First-principles data

In the lab, InP (F-43m) shows a surface energy of 0.86 J/m² (single crystal, (110) face, indentation bend fracture). Calculations on InP(001) (space group P42/mnm, #136) (14.6 Å film) with HISS (remark: doubtful: it includes the strain energy of another functional's geometry) yield a surface energy of 0.74 J m-2.